[scalar-relativistic r²SCAN] free pair of neutral boron and cobalt atoms, for the lowest-energy unrestricted determinant found: net number of unpaired spins (0.9 Å apart) = 0.00, net number of unpaired spins (1 Å apart) = 0.00, net number of unpaired spins (1.1 Å apart) = 0.00, net number of unpaired spins (1.2 Å apart) = 0.00, net number of unpaired spins (1.3 Å apart) = 2, net number of unpaired spins (1.4 Å apart) = 2
[scalar-relativistic ωB97M-V] an isolated pair of neutral Ag and Ir atoms, lowest electronic state found, spin-unrestricted (remark: unlike r2SCAN's): net number of unpaired spins (1.6 Å apart) = 0.00
[scalar-relativistic r²SCAN] free pair of neutral rubidium and barium atoms, for the lowest-energy unrestricted determinant found: net number of unpaired spins (0.35 Å apart) = 1, net number of unpaired spins (0.4 Å apart) = 3, net number of unpaired spins (0.45 Å apart) = 1, net number of unpaired spins (0.5 Å apart) = 1, net number of unpaired spins (0.7 Å apart) = 1, net number of unpaired spins (0.8 Å apart) = 1
[scalar-relativistic LDA] free pair of neutral technetium and gold atoms, for the lowest-energy unrestricted determinant found (remark: unlike r2SCAN's): net number of unpaired spins (0.8 Å apart) = 2, net number of unpaired spins (1.5 Å apart) = 2, net number of unpaired spins (2 Å apart) = 4
[scalar-relativistic ωB97M-V] free pair of neutral selenium and tungsten atoms, for the lowest-energy unrestricted determinant found (remark: unlike r2SCAN's): net number of unpaired spins (1.3 Å apart) = 2, net number of unpaired spins (1.4 Å apart) = 2, net number of unpaired spins (1.5 Å apart) = 2, net number of unpaired spins (1.6 Å apart) = 2, net number of unpaired spins (1.8 Å apart) = 2, net number of unpaired spins (2 Å apart) = 2
[scalar-relativistic r²SCAN] an isolated pair of neutral V and Xe atoms, lowest electronic state found, spin-unrestricted: net number of unpaired spins (0.7 Å apart) = 3, net number of unpaired spins (0.8 Å apart) = 1, net number of unpaired spins (0.9 Å apart) = 1, net number of unpaired spins (1 Å apart) = 3, net number of unpaired spins (1.1 Å apart) = 3, net number of unpaired spins (1.2 Å apart) = 5
[scalar-relativistic r²SCAN] free pair of neutral cadmium and mercury atoms, for the lowest-energy unrestricted determinant found: net number of unpaired spins (1.5 Å apart) = 2, net number of unpaired spins (1.6 Å apart) = 0.00, net number of unpaired spins (1.8 Å apart) = 0.00, net number of unpaired spins (2 Å apart) = 0.00, net number of unpaired spins (2.2 Å apart) = 0.00, net number of unpaired spins (2.4 Å apart) = 0.00
[scalar-relativistic Hartree-Fock] free pair of neutral iron and nickel atoms, for the lowest-energy unrestricted determinant found (remark: unlike r2SCAN's): net number of unpaired spins (0.35 Å apart) = 4, net number of unpaired spins (0.5 Å apart) = 4, net number of unpaired spins (1.2 Å apart) = 4, net number of unpaired spins (1.4 Å apart) = 6, net number of unpaired spins (1.5 Å apart) = 6, net number of unpaired spins (1.6 Å apart) = 6
[scalar-relativistic Hartree-Fock] an isolated pair of neutral Ge and As atoms, lowest electronic state found, spin-unrestricted (remark: unlike r2SCAN's): net number of unpaired spins (0.25 Å apart) = 3
[scalar-relativistic r²SCAN] free pair of neutral sodium and magnesium atoms, for the lowest-energy unrestricted determinant found: net number of unpaired spins (2.4 Å apart) = 1, net number of unpaired spins (2.6 Å apart) = 1, net number of unpaired spins (2.8 Å apart) = 1, net number of unpaired spins (3 Å apart) = 1
[scalar-relativistic Hartree-Fock] free pair of neutral strontium and tellurium atoms, for the lowest-energy unrestricted determinant found (remark: unlike r2SCAN's): net number of unpaired spins (0.45 Å apart) = 4
[scalar-relativistic MP2] free pair of neutral manganese and copper atoms, for the lowest-energy unrestricted determinant found (remark: unlike r2SCAN's): net number of unpaired spins (1.2 Å apart) = 2